Simulation summary

DFT-r2SCAN gives a neutral O interstitial (O$_\text{i}$) in PtNbB [Cmcm] (simulation box of 30 atoms) a greatest distance moved by any host atom of 0.325 angstrom. vdW-DF-C09 predicts that the (0 1 0) IrZnLa$_2$O$_6$ surface [P2$_1$/c] (11.5 Å thick layer) has a magnetization M of 0.10 Bohr magnetons per atom. DFT-r2SCAN gives a substitutional Cu impurity at the Ag site (Cu$_\text{Ag}$) (site 2 of 4) in AlAg [Fmm2] (sublattice concentration 1/12) an electronic DOS in a window of about ±0.4 eV centered on the Fermi energy of 0.342 states/eV per atom. DFT-r2SCAN predicts that the (0 1 0) In$_5$Se surface [Cm] (7.7 Å thick layer) (remark: doubtful: the cells may differ in a second way, such as a distortion that only some of them made, so their differences needn't come from the stated change) has an electronic DOS in a window of about ±0.2 eV centered on the Fermi energy of 0.287 states/eV per atom. PET-MAD-S 1.6 (machine-learned potential) predicts that Pb2SSe [Fmmm] has a Voigt–Reuss–Hill shear modulus of 24.65 GPa, an aggregate Young's modulus Y (VRH) of 63.79 GPa, a Hill-averaged Poisson ratio of 0.294, a v$_L$ (polycrystal) of 3.303 km/s, a speed of sound (shear waves, polycrystal) of 1.783 km/s and a θ$_D$^el of 194.8 K. DFT-HSE06 gives a neutral Fe vacancy defect (v$_\text{Fe}$) (site 1 of 3) in NiFe$_5$B$_6$ [Amm2] (36-atom cell, chemical potentials of the pure elements) (remark: doubtful: it includes the strain energy of another functional's geometry) a formation enthalpy of 1.31 eV. rev-vdW-DF2 predicts that a sheet of VSnS2Se2 [P2/m] (1 layer) has a mean nearest-neighbor separation of 2.474 angstrom, a distance between the outermost atomic planes of 3.275 angstrom, a lattice parameter along the a axis of 3.445 angstrom and a b-axis lattice constant of 6.465 angstrom. DFT (LDA) predicts that a (10-10) film of Ca2MgIn6 (about 11 Å thick (on the ordered crystal's own axes)) has an electronic DOS in a window of about ±0.2 eV centered on the Fermi energy of 0.410 states/eV per atom.